Compound, Symmetry, Case, Theory, Remark, Result
FeCoPdCu, Pmmm, -, BLYP, -, "near-Fermi-level density of states (DOS, window half-width ≈ 0.2 eV) 0.809 states/eV per atom; Fermi-surface average of vF 2.896 10⁵ m/s; spin polarization around the Fermi energy -63.50 %; max. atomic spin moment ms 2.916 Bohr magnetons"
EuCo2As2, I4/mmm, -, MACE-MPA-0 (machine-learned potential), doubtful: it relaxed to a cell whose proportions differ from the given one's by over 8%, ΔEf -0.66 eV per atom
ZrWTe8, "P422, no. 89", -, WC, -, lowest optical phonon frequency at Γ (imaginary shown as negative) 56.22 1/cm
AlTaO4 (aluminum orthotantalate), "Cmmm, no. 65", under biaxial strain of +1% in the (100) plane, HSE06@PBE, -, calculated direct band gap 3.805 eV
NaBiS2 (sodium bismuth disulfide), "R-3m, no. 166", under biaxial strain of +1.6% in the (0001) plane, LDA, doubtful, hole eff. mass (directional harmonic avg.) 0.736 m_e
RbLiMnO3, "Cmcm, no. 63", -, PBE+U, -, ΔEf -1.90 eV per atom
LuNbO4 (lutetium orthoniobate), "P-4m2, no. 115", at a pressure of 16 GPa, mBJ, doubtful, CBM effective mass 0.86 m_e
CuPt-ordered Ga2PAs, R3m, +1% biaxial strain in the (0001) plane, PBEsol, -, lowest optical phonon frequency at Γ (imaginary shown as negative) 67.17 1/cm